Calculated properties

Task: estimate the r²SCAN+rVV10 result for Bi$_{2}$GeTe$_{4}$ (space group R-3m).
Answer: quadrupole coupling size (Ge) 2.30 MHz and highest NQR line (Ge) 0.383 MHz

Task: estimate the r2SCAN result for Co$_{2}$In$_{2}$Zr$_{3}$ (space group Cmmm).
Answer: quadrupole coupling size (In) 187 MHz and highest NQR line (In) 31.2 MHz

Task: estimate the r²SCAN+rVV10 result for Ag$_{2}$IF·H$_{2}$O (space group P2$_{1}$).
Answer: quadrupole coupling size (I) 410 MHz, highest NQR line (I) 115 MHz, field gradient Vzz (F) 1.37 ×10²¹ V/m² and field gradient's asymmetry (F) 0.79

Q: What does r2SCAN give for NScSnTi$_{2}$ (space group P4/mmm)?
A: The quadrupole coupling size (Ti) is 54.7 MHz, the highest NQR line (Ti) is 11.7 MHz, the field gradient Vzz (Sn) is 3.31 ×10²¹ V/m², the field gradient's asymmetry (Sn) is 0.23, the field gradient Vzz (N) is 1.34 ×10²¹ V/m² and the field gradient's asymmetry (N) is 0.06.